Calculated properties

DFT-r2SCAN predicts that an O atom (bonded to 2 In, 1 Ga and 1 Zn; 3.28 Å from the defect) at an O vacancy (charge +2; the missing O was bonded to 2 In and 1 Ga; nearest metals In at 1.9 Å, In at 2.5 Å, Ga at 2.7 Å, Ga at 3.4 Å and In at 3.8 Å) in InGaZnO4 in a low-density amorphous state at 4.75 g/cm³ (remark: not checked against measurements; a learned potential made the glass; without the cell's charged background, about 0.2 eV higher per unit of positive charge; with the core hole its sign may differ) has a ΔE_B(O 1s, initial state) with respect to the pristine-film O average of 0.89 eV and an initial-state oxygen 1s core-electron binding energy minus that of the same atom without the defect of 0.45 eV.